r²SCAN+rVV10 gives the reaction 1/2 O2(g) → O(surface) on initially bare Cu(111), after adsorbing 27.3 O per nm² (0.66 nm² cell) (remark: this method missed its lab check; a rebuilt layer, which a real surface needn't reach) an avg. reaction energy, zero to current coverage of -1.50 eV and a ΔEr averaged over the coverage interval starting at 18.2 nm⁻² and ending at this coverage of -1.41 eV. rev-vdW-DF2//r²SCAN+rVV10 gives the reaction HBr(g) → HBr(surface, split or whole) on initially bare monoclinic HfO2(-111), after adsorbing 3.1 HBr per nm² (1.31 nm² cell) (remark: not checked against measurements; a rebuilt layer, which a real surface needn't reach) an avg. reaction energy, zero to current coverage of -1.80 eV and a ΔEr averaged over the coverage interval starting at 1.5 nm⁻² and ending at this coverage of -1.63 eV. rev-vdW-DF2//r²SCAN+rVV10 predicts that the reaction F(g) → F(surface) on initially bare Si0.5Ge0.5(100), with buckled dimers (p(2×2)), after adsorbing 6.5 F per nm² (lateral cell area of 1.23 nm²) (remark: r2SCAN+rVV10 missed its lab check on metals; a rebuilt layer, which a real surface needn't reach; one random arrangement of the alloy) has an avg. reaction energy, zero to current coverage of -5.42 eV. rev-vdW-DF2//r²SCAN+rVV10 gives the reaction H(surface) + HI(g) → I(surface) + H2(g) on Si(111), with one H on each top Si atom, after replacing 2.6 H per nm² by I (1.15 nm² cell) (remark: r2SCAN+rVV10 missed its lab check on metals) an avg. reaction energy, zero to current coverage of -1.00 eV and a ΔEr averaged over the coverage interval starting at 0.9 nm⁻² and ending at this coverage of -1.00 eV. rev-vdW-DF2//r²SCAN+rVV10 predicts that the reaction H2S(g) → S(surface) + H2(g) on initially bare RuAl(110), after adsorbing 1.0 S per nm² (1.00 nm² cell) (remark: r2SCAN+rVV10 missed its lab check; r2SCAN+rVV10's magnetism here may be an artefact) has an avg. reaction energy, zero to current coverage of -2.13 eV. rev-vdW-DF2//r²SCAN+rVV10 gives the reaction HF(g) → F(surface) + 1/2 H2(g) on initially bare AlN(10-10), after adsorbing 6.5 F per nm² (0.93 nm² cell) (remark: not checked against measurements; a rebuilt layer, which a real surface needn't reach) an avg. reaction energy, zero to current coverage of -1.48 eV. RPBE//r²SCAN+rVV10 gives the reaction O(surface) + H2S(g) → S(surface) + H2O(g) on initially bare bixbyite In2O3(111), after replacing 0.6 O per nm² by S (lateral cell area of 1.78 nm²) (remark: not checked against measurements) an avg. reaction energy, zero to current coverage of -1.12 eV. r²SCAN+rVV10 gives the reaction 1/2 F2(g) → F(surface) on (2×2)-O/Ru(0001) (1/4 ML O, hcp) with an additional 23.8 F nm⁻² adsorbed (lateral cell area of 1.01 nm²) (remark: this method missed its lab check; a rebuilt layer, which a real surface needn't reach) an avg. reaction energy, zero to current coverage of -2.59 eV and a ΔEr averaged over the coverage interval starting at 15.9 nm⁻² and ending at this coverage of -2.55 eV.